We ran optB88-vdW on a (100)-oriented Y₂Au₂Bi surface (No. 127) (slab thickness = 7.9 Å) (remark: doubtful: it includes the strain energy of another functional's geometry) and found that its surface energy is 1.12 J/m2.
We ran PET-OMat-S (machine-learned potential) on a (110)-oriented TaWSi₄ surface (No. 123) (slab thickness = 11.4 Å) and found that its surface energy is 2.02 J/m2.